Simulation summary

1. Mo₃Te₂Se₄ (C2/c, monoclinic), temperature: 300: derived from AMSET without the carriers' screening of phonons (r²SCAN's bands fitted to HSE06's, with spin-orbit coupling), and from the phonons' Boltzmann equation (r²SCAN+rVV10) figure of merit zT at 900 K and optimal electron doping, with κ_l scaled from its 300 K value 0.79
2. AgScTe₂ (P4̄2₁m, tetragonal): derived from AMSET without the carriers' screening of phonons (r²SCAN's bands fitted to HSE06's, with spin-orbit coupling), and from the phonons' Boltzmann equation (r²SCAN) figure of merit zT at 900 K and optimal electron doping, with κ_l scaled from its 300 K value 2.41
3. CuScTe₂ (P3m1, trigonal), temperature: 300: derived from AMSET without the carriers' screening of phonons (r²SCAN's bands fitted to HSE06's, with spin-orbit coupling), and from the phonons' Boltzmann equation (r²SCAN) figure of merit zT at 900 K and optimal electron doping, with κ_l scaled from its 300 K value 1.74
4. Cu₄CdZnO₈ (I4̄, tetragonal), temperature: 300: derived from AMSET without the carriers' screening of phonons (r²SCAN's bands fitted to HSE06's, with spin-orbit coupling), and from the phonons' Boltzmann equation (r²SCAN) figure of merit zT at 900 K and optimal electron doping, with κ_l scaled from its 300 K value 0.51
5. CsGe₇P₁₅ (R3m, rhombohedral), temperature: 300: derived from AMSET without the carriers' screening of phonons (r²SCAN's bands fitted to HSE06's, with spin-orbit coupling), and from the phonons' Boltzmann equation (r²SCAN+rVV10) figure of merit zT at 900 K and optimal electron doping, with κ_l scaled from its 300 K value 1.08
6. ScInO₃ (R3̄, rhombohedral): derived from AMSET without the carriers' screening of phonons (r²SCAN's bands fitted to HSE06's, with spin-orbit coupling), and from the phonons' Boltzmann equation (r²SCAN) figure of merit zT at 900 K and optimal electron doping, with κ_l scaled from its 300 K value 0.050
7. WMoO₆ (Pc, monoclinic), temperature: 300: derived from AMSET without the carriers' screening of phonons (r²SCAN's bands fitted to HSE06's, with spin-orbit coupling), and from the phonons' Boltzmann equation (r²SCAN) figure of merit zT at 900 K and optimal electron doping, with κ_l scaled from its 300 K value 0.28
8. β-Mg₃As₂, temperature: 300: derived from AMSET without the carriers' screening of phonons (r²SCAN's bands fitted to HSE06's, with spin-orbit coupling), and from the phonons' Boltzmann equation (r²SCAN+rVV10) figure of merit zT at 900 K and optimal electron doping, with κ_l scaled from its 300 K value 1.84